{"formula": "dissociative ionization channel e⁻ + In(OAc) → OAc⁺ + In + 2e⁻ (gas phase, rearranged cation)", "xc": "PBE0-D3(BJ)//ωB97X-D3(BJ)", "remark": "not checked against measurements", "thermochemical threshold at 0 K [eV]": 12.04}
{"formula": "ZnO", "case": "point defect As_O, lowest-energy structure taken separately for each charge", "xc": "HSE", "remark": "not checked against measurements", "lowest principal elastic dipole moment at charge -1 and EF = Ev (positive sign: defect expands the lattice) [eV]": 14.6, "middle of the three eigenvalues of the elastic dipole P, charge state q = -1, Fermi level pinned at the VBM, P > 0 for expansion [eV]": 14.6, "highest principal component of the elastic dipole tensor, P_max (charge state -1, Fermi level at the valence band maximum, positive for expansion of the host) [eV]": 15.3}